DFT results

| Formula | Symmetry | Case | Method | Remark | Result |
|---|---|---|---|---|---|
| MgBa$_{2}$B$_{6}$O$_{12}$ | R$\bar{3}$, no. 148 | La on the Ba site | HSE06 hybrid DFT | - | (+/-) transition level above the valence band 5.47 eV; (+/-) transition level below the conduction band 1.72 eV; (-/3-) transition level above the valence band 6.21 eV; (-/3-) transition level below the conduction band 0.98 eV |
| monoclinic hafnium dioxide | - | defect pair of Li at an interstitial site and Ba on the Hf site | PBE0 | at or just beyond a band edge in HSE06 | (-/3-) transition level above the valence band 6.09 eV; (-/3-) transition level below the conduction band 0.35 eV |